{"formula": "Ni_5/Si(100)-p(2×2), clean, asymmetric dimers", "case": "lowest in energy among the heaped or upright isomers", "xc": "r2SCAN+rVV10", "remark": "an atom lies within the surface; the lowest form lies wholly beneath the top layer", "shortest Ni-Ni distance within the cluster [Å]": 2.48, "shortest distance to a surface Si atom [Å]": 2.25, "net Hirshfeld spin moment on the cluster [μB]": 0.0, "adhesion energy against the free cluster frozen in this shape (positive if bound) [eV]": 16.90}
{"formula": "Ni_5 on clean TaC(100)", "case": "most stable isomer lying flat on the surface", "xc": "r2SCAN+rVV10", "shortest Ni-Ni distance within the cluster [Å]": 2.44, "shortest distance to a surface C atom [Å]": 1.80, "net Bader charge on the cluster [e]": -0.52, "net Hirshfeld spin moment on the cluster [μB]": 0.0, "adhesion energy against the free cluster frozen in this shape (positive if bound) [eV]": 12.90}